DFT results

* orthorhombic GeSe₂ (Fdd2, no. 43), vacancy on the Se sublattice (VSe): DD-RSH-CAM (remark: From another starting structure this defect rearranged the whole cell, so a lower form exists, its energies are upper limits, and its levels may be wrong) transition level ε(2+/+) measured from the VBM 0.96 eV, transition level ε(2+/+) measured down from the CBM 2.06 eV, transition level ε(+/0) measured from the VBM 0.97 eV, transition level ε(+/0) measured down from the CBM 2.04 eV, transition level ε(0/-) measured from the VBM 2.17 eV, transition level ε(0/-) measured down from the CBM 0.85 eV
* hexagonal Sr₃Co(CN)₃ (P6₃/m, no. 176), H interstitial defect (Hᵢ): r²SCAN with HSE06 band edges (remark: further charges may be stable) transition level ε(+/-) measured from the VBM 1.11 eV, transition level ε(+/-) measured down from the CBM 0.58 eV
* hafnon (HfSiO₄), pair made of a H interstitial defect and F on the O site (Hᵢ–F_O): r2SCAN (remark: the host may rearrange around F_O–H_i(-2)) transition level ε(0/2-) measured from the VBM 5.48 eV
* rhombohedral Ca₃(PO₄)₂ (R-3m, no. 166), O interstitial (Oᵢ): HSE06 (remark: further charges may be stable) transition level ε(+/0) measured from the VBM 1.20 eV, transition level ε(+/0) measured down from the CBM 6.29 eV, transition level ε(0/2-) measured from the VBM 3.17 eV, transition level ε(0/2-) measured down from the CBM 4.32 eV
* β-Ga2O3 (C2/m), Sn on Ga's site next to Zn on Ga's site: PBE0 transition level ε(2+/+) measured from the VBM 0.71 eV, transition level ε(+/0) measured from the VBM 0.93 eV
* ferroelectric orthorhombic HfO₂, pair made of Sc on the Hf site and La on the Hf site (ScHf–LaHf): PBE0 (remark: the host may rearrange around La_Hf–Sc_Hf(+2); the host may rearrange around La_Hf–Sc_Hf(+1)) transition level ε(2+/+) measured from the VBM 0.79 eV
* chalcopyrite AgGaSe₂, vacancy on the Se sublattice (VSe): HSE06 transition level ε(2+/0) measured from the VBM 0.68 eV, transition level ε(2+/0) measured down from the CBM 0.72 eV, transition level ε(0/-) measured from the VBM 1.32 eV, transition level ε(0/-) measured down from the CBM 0.08 eV
* orthorhombic ordered CdTe₀.₇₅S₀.₂₅ (Pmn2₁, no. 31), F on the S site (FS): r²SCAN+rVV10 with HSE06 band edges transition level ε(+/-) measured from the VBM 1.22 eV, transition level ε(+/-) measured down from the CBM 0.42 eV
* alpha-Al2O3 (R-3c), N on O's site next to Y on Al's site: HSE06 transition level ε(+/0) measured from the VBM 1.79 eV, transition level ε(+/0) measured down from the CBM 6.31 eV, transition level ε(0/-) measured from the VBM 3.28 eV, transition level ε(0/-) measured down from the CBM 4.83 eV
* rhombohedral HfS₂ (R-3m, no. 166), Nb on the Hf site (NbHf): HSE06 transition level ε(+/0) measured from the VBM 1.02 eV, transition level ε(+/0) measured down from the CBM 0.76 eV, transition level ε(0/-) measured from the VBM 1.57 eV, transition level ε(0/-) measured down from the CBM 0.20 eV
* CdZn7Se8 (F-43m), N on Se's site, site 16e at 0.87 0.87 0.87: r²SCAN with HSE06 band edges transition level ε(0/-) measured from the VBM 0.12 eV, transition level ε(0/-) measured down from the CBM 2.09 eV
* zinc-blende GaP, pair made of a vacancy on the P sublattice and N on the P site (VP–NP): HSE06 (remark: N_P–v_P can rearrange into a lower defect) transition level ε(3+/+) measured from the VBM 0.20 eV, transition level ε(3+/+) measured down from the CBM 2.04 eV, transition level ε(+/-) measured from the VBM 1.11 eV, transition level ε(+/-) measured down from the CBM 1.13 eV
* 2H-WS2 (P63/mmc), O on S's site next to interstitial H: HSE06 transition level ε(+/0) measured from the VBM 1.22 eV, transition level ε(+/0) measured down from the CBM 0.29 eV
* monoclinic ordered Hf₀.₅Zr₀.₅O₂ (Pc, no. 7), pair made of Y on the Zr site and La on the Zr site (YZr–LaZr), long-range-ordered alloy: HSE06 (remark: the host may rearrange around La_Zr–Y_Zr(+1)) transition level ε(+/0) measured from the VBM 0.68 eV, transition level ε(+/0) measured down from the CBM 4.90 eV
* CdGeAsP (I212121), Al on Ge's site: r²SCAN with HSE06 band edges transition level ε(0/-) measured from the VBM 0.02 eV, transition level ε(0/-) measured down from the CBM 1.03 eV
* tetragonal K₂Na₄Be₂O₅ (P4₂/mnm, no. 136), Be interstitial (Beᵢ): r²SCAN with HSE06 band edges (remark: further charges may be stable) transition level ε(2+/+) measured from the VBM 2.92 eV, transition level ε(2+/+) measured down from the CBM 1.23 eV, transition level ε(+/0) measured from the VBM 3.89 eV, transition level ε(+/0) measured down from the CBM 0.26 eV
* wurtzite GaN (P6₃mc, no. 186), pair made of a H interstitial defect and F on the N site (Hᵢ–F_N): r2SCAN transition level ε(3+/+) measured from the VBM 0.57 eV
* monoclinic Cs₃Tb₂DyS₆ (C2/m, no. 12), vacancy on the Cs sublattice (VCs), 4g site at (0, 0.33, 0): r²SCAN+rVV10 with HSE06 band edges (remark: further charges may be stable; 4f levels left out) transition level ε(0/-) measured from the VBM 0.35 eV, transition level ε(0/-) measured down from the CBM 2.64 eV
* zincblende MgTe, O on the Te site (OTe): HSE06 transition level ε(0/-) measured from the VBM 2.82 eV, transition level ε(0/-) measured down from the CBM 0.51 eV
* wurtzite-stannite Cu₂CdGeS₄ (Pmn2₁, no. 31), Cr on the Cu site (CrCu): HSE06 transition level ε(+/0) measured from the VBM 0.85 eV, transition level ε(+/0) measured down from the CBM 0.83 eV
* orthorhombic ZnSiAsP (I2₁2₁2₁, no. 24), H interstitial defect (Hᵢ): HSE06 transition level ε(+/-) measured from the VBM 1.13 eV, transition level ε(+/-) measured down from the CBM 0.69 eV
* α-SrCN₂ (Pnma, no. 62), Mn on the Sr site (MnSr): HSE06 transition level ε(2+/+) measured from the VBM 0.01 eV, transition level ε(2+/+) measured down from the CBM 4.83 eV, transition level ε(+/0) measured from the VBM 0.96 eV, transition level ε(+/0) measured down from the CBM 3.88 eV
* tetragonal AgHg₂AlS₄ (I-42m, no. 121), N on the S site (NS): HSE06 (remark: further charges may be stable) transition level ε(+/-) measured from the VBM 0.53 eV, transition level ε(+/-) measured down from the CBM 1.03 eV
* monoclinic InAlTe₃ (Cc, no. 9), F on the Te site (FTe), 4a site at (0.39, 0.43, 0.65): r²SCAN+rVV10 with HSE06 band edges transition level ε(+/0) measured from the VBM 0.60 eV, transition level ε(+/0) measured down from the CBM 1.00 eV, transition level ε(0/-) measured from the VBM 0.62 eV, transition level ε(0/-) measured down from the CBM 0.99 eV
* Ag2MgGeO4 (I-4), Li on Mg's site: HSE06 (remark: further charges may be stable) transition level ε(0/-) measured from the VBM 0.62 eV, transition level ε(0/-) measured down from the CBM 1.36 eV
* beta-AgVO₃ (Cm, no. 8), H interstitial defect (Hᵢ): HSE06 transition level ε(+/0) measured from the VBM 1.20 eV, transition level ε(+/0) measured down from the CBM 1.65 eV
* cubic Tb₃Cu₃Sb₄ (I-43d, no. 220), Te on the Sb site (TeSb): r²SCAN with HSE06 band edges (remark: further charges may be stable; 4f levels left out) transition level ε(+/0) measured from the VBM 0.57 eV, transition level ε(+/0) measured down from the CBM 0.01 eV
* monoclinic Hg₂PBrCl (C2/m, no. 12), S on the Cl site (SCl): r²SCAN+rVV10 with HSE06 band edges transition level ε(3+/+) measured from the VBM 0.20 eV, transition level ε(3+/+) measured down from the CBM 1.93 eV, transition level ε(+/-) measured from the VBM 0.75 eV, transition level ε(+/-) measured down from the CBM 1.39 eV
* InAlSb2 (R3m), Sb vacancy, site 3a at 0 0 0.62: r²SCAN+rVV10 with HSE06 band edges (remark: further charges may be stable) transition level ε(2-/3-) measured from the VBM 1.06 eV, transition level ε(2-/3-) measured down from the CBM 0.10 eV
* zircon-type ZrSiO₄, Y on the Zr site (YZr): HSE06 transition level ε(+/0) measured from the VBM 0.04 eV, transition level ε(+/0) measured down from the CBM 6.41 eV, transition level ε(0/-) measured from the VBM 0.29 eV, transition level ε(0/-) measured down from the CBM 6.17 eV
* orthorhombic Y₂TiO₅, Y-on-Ti antisite (YTi): r²SCAN with HSE06 band edges transition level ε(0/-) measured from the VBM 1.16 eV, transition level ε(0/-) measured down from the CBM 4.03 eV
* 2H-SnS2 (P-3m1), Ga on Sn's site: r²SCAN+rVV10 with HSE06 band edges transition level ε(3+/2+) measured from the VBM 0.61 eV, transition level ε(3+/2+) measured down from the CBM 1.71 eV